## SnGe6Si (space group Cm), neutral Ge vacancy (site 4 of 12), 32-atom cell
DFT-PBEsol results
density of states N(E) averaged over approximately E_F ± 0.4 eV: 0.181 states/eV per atom